Q: What does LAK on r²SCAN geometries give for an In atom (bonded to 4 O and 1 H; to 5 O without the defect; 1.89 Å from the defect) at interstitial H (charge -1; as H on metal; nearest metals Zn at 1.7 Å, In at 1.9 Å, Zn at 2.7 Å, In at 2.9 Å and Ga at 3.3 Å) in amorphous InGaZnO4 (remark: such values missed their lab check, which had only other elements; a learned potential made the glass; usually not the lowest form at this charge; includes a lasting rearrangement of the glass)?
A: The ¹¹⁵In quadrupole coupling C_Q (eQV_zz/h) is 242 MHz.